MACE-MPA-0 (machine-learned potential) gives Ba2SrAl2SnO9 [P-3m1, #164] a bulk elastic modulus of 141 GPa. PBEsol gives the Nb5Mo4Ru(110) surface [P4/mmm, #123] (6.8 Å film) a DOS within ~0.2 eV of E_F of 1.139 states/eV per atom. r2SCAN predicts that a neutral Se vacancy defect (7-fold site) in Cs2SrPb2Se4 [C2/m, #12] (27-atom cell, from the pure elements) has a defect formation energy of 2.80 eV. r2SCAN predicts that the ZrFe6Ge6(10-11) surface [P6/mmm, #191] (3.8 Å film) (remark: not the ground state) has a computed energy gap of 0.00 eV. r2SCAN gives the MoRu4Co(11-20) surface [P-6m2, #187] (8.1 Å film) a DOS within ~0.2 eV of E_F of 1.025 states/eV per atom, a spin polarization near the Fermi level of 1.44 % and a largest on-site spin moment of 2.111 μB. r2SCAN+rVV10 predicts that Rh incorporated on the Y sublattice in AlB2-type YB2 [P6/mmm, #191] (1 in 8) has an energy of substitution of 1.54 eV. MACE-MPA-0 (machine-learned potential) gives a neutral Pd-on-Mo antisite defect in Mg2MoPd9 [P4/mmm, #123] (48-atom cell, from the pure elements) a defect formation energy of 0.13 eV. MACE-MPA-0 (machine-learned potential) predicts that a neutral Sc vacancy defect (next to 3 In, 2 Sc and 3 Te) in Sc10In3Te3 [P-62m, #189] (32-atom cell, from the pure elements) has a defect formation energy of 1.15 eV. rVV10 gives Sn incorporated on the Ta sublattice (site 2 of 2) in 4Hb-TaS2 [P6_3/mmc, #194] (1 in 12) an energy of substitution of 3.94 eV. HSE06 predicts that In2Ga5Sb7 [P1, #1] has a computed max. energy gap near E_F of 0.526 eV and a computed occupied-unoccupied gap of 0.526 eV. r2SCAN predicts that Pd incorporated on the Cu sublattice in Ti6CuZn [P4/mmm, #123] (1 in 4) has a cell length a of 3.983 Å, a c-axis lattice parameter of 7.999 Å, an average bond length at the dopant site (12 nearest neighbors) of 2.851 Å and a change in cell volume per atom of 0.642 %. LAK predicts that Cd4S3Te [Cm, #8] (remark: doubtful: it includes the strain energy of another functional's geometry) has a formation energy per atom of -0.81 eV/atom. HSE06 gives Se incorporated on the O sublattice (site 3 of 4) in Ba2VO4 [P2_1/c, #14] (1 in 16) (remark: doubtful: it includes the strain energy of another functional's geometry) an energy of substitution of 2.82 eV. r2SCAN predicts that Mn2FePtNi4 [Cmmm, #65] has a Fe–neighbour distance averaged over the 12 closest atoms of 2.574 Å. r2SCAN+SOC gives the Sc3Au2Cu(101) surface [P4/mmm, #123] (12.6 Å film) (remark: doubtful: it includes the strain energy of another functional's geometry) a surface energy γ of 1.56 J m-2. r2SCAN gives the Sr2Cu(101) surface [I4/mcm, #140] (10.3 Å film) a mean nearest-neighbour distance of 2.896 Å, a geometric slab thickness excluding atomic radii of 8.762 Å and a minimum nearest-neighbour distance of 2.444 Å.